Computed values

We ran optB86b-vdW on Co2CuTi3 [P4/mmm] (remark: doubtful: it includes the strain energy of another functional's geometry) and found that its E_form is -0.30 eV atom⁻¹.
We ran HSE on the (11-20) Mg2Pd3Sb surface [P-3m1] (thickness t = 6.8 Å) and found that its E_vac − EF is 4.36 eV.
When a neutral vacancy on the Si sublattice (5-fold site) in OsSi3Th [I4mm] (relative to the pure elements, supercell of 25 atoms) is calculated with HSE (remark: doubtful: it includes the strain energy of another functional's geometry), the defect formation enthalpy ΔHf is 2.00 eV.
When W4PtCuAl10 [I4/mmm] is calculated with HSE03, the bulk modulus is 170 GPa.
When Al at the vanadium position in MgO3V [Cmcm] (1-in-8 replacement) is calculated with MVS, the net spin magnetic moment per cell is 6.001 μB and the highest spin moment of any atom is 0.956 μB.
We ran HISS on a neutral Cu-on-Ge antisite defect in CuF6Ge [P-1] (calculated in a cell of 32 atoms) (remark: doubtful) and found that its computed maximum gap around the Fermi energy is 2.715 eV.
When MnO2Rb [P-1] is calculated with GGA-PBEsol (remark: not the ground state), the E_form is -1.64 eV atom⁻¹.
When Cd2Hg3STe4 [Cm] is calculated with GGA-PBEsol (remark: without LO-TO splitting), the highest Γ-point phonon frequency is 256 cm⁻¹.
When Co2MgP2 [Fmmm] is calculated with DFT-LDA, the computed bandgap energy is 0.00 eV.
When half-Heusler MgNiSb is calculated with r2SCAN+SOC, the near-Fermi-level density of states (DOS, window half-width ≈ 0.4 eV) is 0.466 states/eV per atom.
We ran GGA-PBEsol on the (1 1 0) CuLa4Zn surface [P4/mmm] (thickness t = 5.2 Å) and found that its E_vac − EF is 3.02 eV.
When Pd at the Rh position (site 1 of 2) in Al2Rh [P-62m] (dopant: Pd, 11.1%) is calculated with optB88-vdW, the near-Fermi-level density of states (DOS, window half-width ≈ 0.4 eV) is 0.281 states/eV per atom.
We ran TM on the (100) surface of In5GaSb6 [C2] (13.7 Å film) (remark: doubtful: it includes the strain energy of another functional's geometry) and found that its surface energy per unit area is 0.46 J/m².
We ran r2SCAN+D3(BJ)-ATM on Al3Ca2Ga4Zn [P-4m2] and found that its near-Fermi-level density of states (DOS, window half-width ≈ 0.4 eV) is 0.210 states/eV per atom.
When a neutral vacancy on the Ti sublattice (site 1 of 2) in S8Ti2VZr [P-1] (relative to the pure elements, supercell of 36 atoms) is calculated with HSE (remark: doubtful: it includes the strain energy of another functional's geometry), the defect formation enthalpy ΔHf is 7.80 eV.
We ran r²SCAN on the (0 0 1) Ir8W surface [I4/mmm] (thickness t = 7.7 Å) and found that its surface energy per unit area is 3.42 J/m².